Simulation summary

1. SrMnBi2 (I4/mmm): r2SCAN+rVV10 (remark: metallic, and in good metals electrons carry most of the heat) Pugh ratio (K/G) 1.42, v<sub>l</sub> 3.11 km s⁻¹, shear-wave speed c<sub>s</sub> 1.87 km s⁻¹, average sound velocity 2.07 km s⁻¹, Debye temp. 199 K, minimum lattice contribution to the thermal conductivity 0.40 W/m·K
2. In<sub>2</sub>Cu<sub>5</sub>S<sub>7</sub> (No. 5): DFT-r2SCAN (remark: metallic, and in good metals electrons carry most of the heat) Pugh ratio (K/G) 3.36, v<sub>l</sub> 4.89 km s⁻¹, shear-wave speed c<sub>s</sub> 2.25 km s⁻¹, average sound velocity 2.54 km s⁻¹, Debye temp. 281 K, minimum lattice contribution to the thermal conductivity 0.72 W/m·K
3. AlZnAgF<sub>6</sub> (No. 163): DFT-r2SCAN Pugh ratio (K/G) 3.28, v<sub>l</sub> 4.39 km s⁻¹, shear-wave speed c<sub>s</sub> 2.04 km s⁻¹, average sound velocity 2.30 km s⁻¹, Debye temp. 291 K, minimum lattice contribution to the thermal conductivity 0.85 W/m·K
4. Ga<sub>3</sub>Fe<sub>5</sub>Ge<sub>2</sub> (No. 63): DFT-r2SCAN (remark: metallic, and in good metals electrons carry most of the heat) Pugh ratio (K/G) 1.79, v<sub>l</sub> 5.31 km s⁻¹, shear-wave speed c<sub>s</sub> 3.00 km s⁻¹, average sound velocity 3.34 km s⁻¹, Debye temp. 415 K, minimum lattice contribution to the thermal conductivity 1.1 W/m·K
5. Lu3Y13O24 (P1): DFT-r2SCAN Pugh ratio (K/G) 2.24, v<sub>l</sub> 6.44 km s⁻¹, shear-wave speed c<sub>s</sub> 3.41 km s⁻¹, average sound velocity 3.81 km s⁻¹, Debye temp. 462 K, minimum lattice contribution to the thermal conductivity 1.2 W/m·K
6. In2AlSb3 (I-4m2): r2SCAN+rVV10 Pugh ratio (K/G) 1.97, v<sub>l</sub> 3.98 km s⁻¹, shear-wave speed c<sub>s</sub> 2.19 km s⁻¹, average sound velocity 2.44 km s⁻¹, Debye temp. 227 K, minimum lattice contribution to the thermal conductivity 0.45 W/m·K
7. Cd<sub>2</sub>Mg<sub>2</sub>TeSe<sub>3</sub> (No. 5): r2SCAN+rVV10 Pugh ratio (K/G) 3.24, v<sub>l</sub> 3.86 km s⁻¹, shear-wave speed c<sub>s</sub> 1.81 km s⁻¹, average sound velocity 2.04 km s⁻¹, Debye temp. 198 K, minimum lattice contribution to the thermal conductivity 0.44 W/m·K
8. CuMg14FeO16 (Pmmm): r2SCAN+U (remark: metallic, and in good metals electrons carry most of the heat) Pugh ratio (K/G) 1.49, v<sub>l</sub> 8.95 km s⁻¹, shear-wave speed c<sub>s</sub> 5.32 km s⁻¹, average sound velocity 5.89 km s⁻¹, Debye temp. 832 K, minimum lattice contribution to the thermal conductivity 2.5 W/m·K